DFT results

NbMo<sub>2</sub>(10-10) in P-3m1, 5.3 Å slab
functional: AM05
remark: doubtful: the cells may differ in a second way, such as a distortion that only some of them made, so their differences needn't come from the stated change
density of states within about 0.2 eV of the Fermi energy: 1.117 states/eV per atom

ScBiAlGaO6 in R3
functional: PBEsol
volume per atom: 10.9 Å^3/atom

ZrTaC<sub>2</sub>(11-20) in R-3m, 6.4 Å slab
functional: PBEsol
surface energy γ: 3.54 J/m2

cubic Heusler Mn3Ge in Fm-3m
functional: PBEsol
remark: doubtful
length of lattice vector a: 5.672 angstrom
mass density: 8.644 g/cm³
average nearest-neighbour interatomic distance: 2.456 angstrom
mean Ge–neighbor distance (8 nearest neighbors): 2.456 angstrom